Computed values

## (10-11) Sr3Ag2Al7 surface [R-3m], terminated by half a plane of Sr over Al, Sr and Ag
r2SCAN results
half the trace of the surface stress tensor (tensile positive): 1.0 N/m

## (100) InO surface [I4/mmm], terminated by InO over InO
r2SCAN results
half the trace of the surface stress tensor (tensile positive): 1.2 N/m

## (112) TmCo2B2C surface [I4/mmm], terminated by B over TmCo2C
r2SCAN results
half the trace of the surface stress tensor (tensile positive): 0.7 N/m

## (001) Ca2Au surface [Pnma], terminated by Ca over Au, Ca and Ca
r2SCAN results
half the trace of the surface stress tensor (tensile positive): 0.3 N/m

## (10-14) Al8C3N4 surface [R-3m], terminated by AlN over Al2C
r2SCAN results
half the trace of the surface stress tensor (tensile positive): 3.1 N/m

## (110) ScMn4Al8 surface [I4/mmm], terminated by half a plane of Mn over 2 Al
r2SCAN results
half the trace of the surface stress tensor (tensile positive): 1.2 N/m

## Ni2TiIn [Fm-3m], (110) surface, ending in Ni2TiIn over Ni2TiIn
r2SCAN results
half the trace of the surface stress tensor (tensile positive): 2.8 N/m

## (100) W3B surface [Cmcm], terminated by W3B over W3B
r2SCAN results
half the trace of the surface stress tensor (tensile positive): 2.2 N/m

## (110) Y2ScMgO surface [P4/mmm], terminated by half a plane of Y over ScMgO
r2SCAN results
half the trace of the surface stress tensor (tensile positive): 1.2 N/m

## (001) ZrVSi surface [P4/nmm], terminated by Zr over Si
r2SCAN results
half the trace of the surface stress tensor (tensile positive): -0.4 N/m

## (100) rock-salt LaSe surface, terminated by LaSe over LaSe
r2SCAN+rVV10 results
half the trace of the surface stress tensor (tensile positive): 1.4 N/m

## (211) Nb3Ga2 surface [P4/mbm], terminated by half a plane of Nb over Nb and 2 Ga
r2SCAN results
half the trace of the surface stress tensor (tensile positive): 2.3 N/m

## (11-20) Ba4BiO6 surface [R-3c], terminated by half a plane of Ba2Bi2 over 2 O
r2SCAN results
half the trace of the surface stress tensor (tensile positive): 1.6 N/m

## (100) Zr3S surface [Cmcm], terminated by Zr3S over Zr3S
r2SCAN results
half the trace of the surface stress tensor (tensile positive): 2.3 N/m

## (100) SrAuSn2 surface [Cmcm], terminated by SrAuSn2 over SrAuSn2
r2SCAN results
half the trace of the surface stress tensor (tensile positive): 0.6 N/m

## (101) Sr4Ca5 surface [I4/mmm], terminated by half a plane of Sr2Ca over SrCa2
r2SCAN results
half the trace of the surface stress tensor (tensile positive): 0.2 N/m

## (01-12) Ba4Ir3TaO12 surface [R-3m], terminated by Ba over O
r2SCAN results
half the trace of the surface stress tensor (tensile positive): 0.6 N/m

## (103) CaNi2Ge2 surface [I4/mmm], terminated by Ni over Ge
r2SCAN results
half the trace of the surface stress tensor (tensile positive): 0.0 N/m

## (100) Zr4NiP surface [P4/mcc], terminated by half a plane of P over Zr
r2SCAN results
half the trace of the surface stress tensor (tensile positive): -0.3 N/m

## (110) Ba4Ti3O10 surface [Fmm2], terminated by half a plane of O over half a plane of O, BaO, Ti, half a plane of O and BaO
r2SCAN results
half the trace of the surface stress tensor (tensile positive): -0.5 N/m

## (001) CuAu-ordered InGaP2 surface, terminated by half a plane of Ga over P
r2SCAN results
half the trace of the surface stress tensor (tensile positive): -0.4 N/m

## (001) BaPdF4 surface [I4/mcm], terminated by half a plane of Pd over 2 F
r2SCAN results
half the trace of the surface stress tensor (tensile positive): -0.7 N/m

## PrPd2Si2 [I4/mmm], (001) surface, ending in half a plane of Pr over Si
r2SCAN results
half the trace of the surface stress tensor (tensile positive): 1.0 N/m

## (100) PbZrO3 surface [Amm2], terminated by half a plane of PbO over ZrO2
r2SCAN results
half the trace of the surface stress tensor (tensile positive): 1.4 N/m

## (112) LaFe2AsN surface [Cmcm], terminated by FeAs over Fe
r2SCAN results
half the trace of the surface stress tensor (tensile positive): 1.2 N/m

## Sc6Mg3O [R-3m], (01-12) surface, ending in 2 Mg over Sc
r2SCAN results
half the trace of the surface stress tensor (tensile positive): 0.2 N/m

## (110) half-Heusler MgNiSb surface, terminated by MgNiSb over MgNiSb
r2SCAN results
half the trace of the surface stress tensor (tensile positive): 0.8 N/m

## (210) PtAsP surface [P213], terminated by P over P and 2 Pt
r2SCAN results
half the trace of the surface stress tensor (tensile positive): 0.9 N/m

## Ti5NbO12 [C2/m], (110) surface, ending in O over O and 2 Ti
r2SCAN results
half the trace of the surface stress tensor (tensile positive): -1.1 N/m

## (001) BaPdSn surface [P21/c], terminated by BaSn over Pd
r2SCAN results
half the trace of the surface stress tensor (tensile positive): 0.7 N/m

## (101) orthorhombic KCN surface [Pmmn], terminated by CN over K
r2SCAN results
half the trace of the surface stress tensor (tensile positive): 0.0 N/m

## (101) Sc3RuGa2 surface [P4/mmm], terminated by ScGa over ScRu
r2SCAN results
half the trace of the surface stress tensor (tensile positive): 1.8 N/m